Simulation summary

compound	symmetry	theory	remark	magnetic moment [μB/atom]
Cs<sub>2</sub>MgSnS<sub>4</sub>	C2	r²SCAN+rVV10	-	0.0
HgAl2SiSe4S2	P-4	r²SCAN+rVV10	-	0.0
Ac<sub>3</sub>SbP<sub>2</sub>	Immm	r²SCAN+rVV10	-	0.0
GeW<sub>2</sub>O<sub>6</sub>	P4<sub>2</sub>/mnm	r2SCAN	-	0.0
SnGeO<sub>2</sub>F<sub>4</sub>	C2/m	r²SCAN+rVV10	-	0.0
Ca<sub>2</sub>Rh<sub>3</sub>Si	R-3m	r2SCAN	-	0.0
MgScReN<sub>4</sub>	P4<sub>1</sub>22	HSEsol	-	0.0
Ca<sub>4</sub>GeSe<sub>5</sub>	P2<sub>1</sub>/m	r²SCAN+rVV10	-	0.0
delta-LiV2O5	Cmcm	r2SCAN	-	0.0
Mg<sub>7</sub>Be<sub>15</sub>In<sub>2</sub>Te<sub>24</sub>	P1	HSEsol	-	0.0
CsK<sub>2</sub>Ag<sub>2</sub>H<sub>4</sub>I<sub>4</sub>F<sub>5</sub>	P-42m	r2SCAN	-	0.0
InGa<sub>3</sub>Se<sub>5</sub>	I2<sub>1</sub>2<sub>1</sub>2<sub>1</sub>	r²SCAN+rVV10	-	0.0
Y9AcN10	P4/nmm	r2SCAN	-	0.0
AgIr(SO<sub>4</sub>)<sub>2</sub>	C2/m	HSE06	-	0.0
Ba4Ta2S9	P2/c	r2SCAN	-	0.0
rocksalt HoTe	Fm-3m	r²SCAN+rVV10	4f moments left out	0.0